DFT results

monoclinic VLi2O3 [C2/m, monoclinic] was studied in r2SCAN+U, where its magnetic moment equals 0.0 μB/atom.
Within r2SCAN meta-GGA, CuMn2Te6 [Pbca] is found to have a magnetic moment of 0.0 μB/atom.
TlOCN [Ima2] was studied in r2SCAN meta-GGA, where its magnetic moment equals 0.0 μB/atom.
Within r2SCAN meta-GGA, LaZn3As3 [P63/mmc] is found to have a magnetic moment of 0.0 μB/atom.